Calculated properties

Task: estimate the r²SCAN result for Ba6IrPt2Au in #146 (remark: metallic, and in good metals electrons carry most of the heat).
Answer: K/G 2.63, longitudinal sound velocity 2.47 km s⁻¹, S-wave velocity VS 1.24 km s⁻¹, average sound speed v_avg 1.39 km s⁻¹, θD 122 K and κ_min 0.24 W/mK

Q: What does r2SCAN+rVV10 give for InI2 in #52?
A: The K/G is 2.32, the longitudinal sound velocity is 2.13 km s⁻¹, the S-wave velocity VS is 1.11 km s⁻¹, the average sound speed v_avg is 1.24 km s⁻¹, the θD is 106 K and the κ_min is 0.20 W/mK.

Q: What does r²SCAN give for B2 UAs (remark: metallic, and in good metals electrons carry most of the heat)?
A: The K/G is 2.67, the longitudinal sound velocity is 3.63 km s⁻¹, the S-wave velocity VS is 1.81 km s⁻¹, the average sound speed v_avg is 2.04 km s⁻¹, the θD is 216 K and the κ_min is 0.51 W/mK.

Q: What does r²SCAN give for La2Pd4AgAl3 in #115 (remark: metallic, and in good metals electrons carry most of the heat)?
A: The K/G is 5.44, the longitudinal sound velocity is 4.13 km s⁻¹, the S-wave velocity VS is 1.59 km s⁻¹, the average sound speed v_avg is 1.80 km s⁻¹, the θD is 197 K and the κ_min is 0.55 W/mK.

Q: What does r2SCAN+U give for LaMnAl11O19 in #186?
A: The K/G is 1.83, the longitudinal sound velocity is 9.03 km s⁻¹, the S-wave velocity VS is 5.08 km s⁻¹, the average sound speed v_avg is 5.65 km s⁻¹, the θD is 796 K and the κ_min is 2.4 W/mK.

Q: What does r2SCAN+rVV10 give for CH5PO3N2 in P-1?
A: The K/G is 1.77, the longitudinal sound velocity is 4.79 km s⁻¹, the S-wave velocity VS is 2.72 km s⁻¹, the average sound speed v_avg is 3.02 km s⁻¹, the θD is 439 K and the κ_min is 1.4 W/mK.

Task: estimate the r²SCAN result for Mg8AuAl2 in #71 (remark: metallic, and in good metals electrons carry most of the heat).
Answer: K/G 2.28, longitudinal sound velocity 4.94 km s⁻¹, S-wave velocity VS 2.60 km s⁻¹, average sound speed v_avg 2.90 km s⁻¹, θD 316 K and κ_min 0.75 W/mK

Task: estimate the r2SCAN+U result for BaCr2(SeO3)4 in #2.
Answer: K/G 1.79, longitudinal sound velocity 4.68 km s⁻¹, S-wave velocity VS 2.65 km s⁻¹, average sound speed v_avg 2.95 km s⁻¹, θD 360 K and κ_min 0.94 W/mK

Task: estimate the r²SCAN result for La4IrSi3 in #25 (remark: metallic, and in good metals electrons carry most of the heat).
Answer: K/G 2.74, longitudinal sound velocity 3.91 km s⁻¹, S-wave velocity VS 1.94 km s⁻¹, average sound speed v_avg 2.18 km s⁻¹, θD 220 K and κ_min 0.50 W/mK

Task: estimate the r²SCAN result for Cs2PO3F in #62.
Answer: K/G 2.44, longitudinal sound velocity 3.14 km s⁻¹, S-wave velocity VS 1.62 km s⁻¹, average sound speed v_avg 1.81 km s⁻¹, θD 195 K and κ_min 0.47 W/mK

Task: estimate the r²SCAN result for Ca3PtCu in #59 (remark: metallic, and in good metals electrons carry most of the heat).
Answer: K/G 3.37, longitudinal sound velocity 3.25 km s⁻¹, S-wave velocity VS 1.50 km s⁻¹, average sound speed v_avg 1.69 km s⁻¹, θD 170 K and κ_min 0.40 W/mK

Q: What does r²SCAN give for CuNi3S8 in #148 (remark: metallic, and in good metals electrons carry most of the heat)?
A: The K/G is 1.48, the longitudinal sound velocity is 6.28 km s⁻¹, the S-wave velocity VS is 3.75 km s⁻¹, the average sound speed v_avg is 4.15 km s⁻¹, the θD is 496 K and the κ_min is 1.2 W/mK.